DFT-r2SCAN predicts that cubic MoMn2Ga (space group No. 225) (remark: doubtful) has an a-axis length of 6.132 Å, a ρ of 7.937 g/cc, a ⟨dNN⟩ of 2.655 Å and a min. internuclear distance of 2.655 Å.